{"formula": "monoclinic HfO2", "sg": "P21/c", "case": "interstitial Ag, charge 0, spin 1/2, about C1 symmetry", "xc": "PBEsol on HSE06 geometries", "remark": "this charge is never the stable one", "total spin-up minus spin-down population of the Ag atoms [electrons]": 0.21, "total spin-up minus spin-down population of the Hf atoms [electrons]": 0.38, "total spin-up minus spin-down population of the O atoms [electrons]": 0.41}
{"formula": "4H-SiC", "case": "Ag(Si), 4H, charge state 0, S = 3/2, hexagonal Si site, approximately C_3v symmetry", "xc": "hybrid DFT (HSE06)", "total spin-up minus spin-down population of the Ag atoms [electrons]": 0.46, "total spin-up minus spin-down population of the C atoms [electrons]": 2.34, "total spin-up minus spin-down population of the Si atoms [electrons]": 0.20}
{"formula": "zinc-blende SiGe", "sg": "F-43m", "case": "Ag on Si's site, an ordered alloy, charge -2, spin 1/2, about C1 symmetry", "xc": "r2SCAN on HSE06 geometries", "total spin-up minus spin-down population of the Ag atoms [electrons]": 0.15, "total spin-up minus spin-down population of the Ge atoms [electrons]": 0.58, "total spin-up minus spin-down population of the Si atoms [electrons]": 0.28}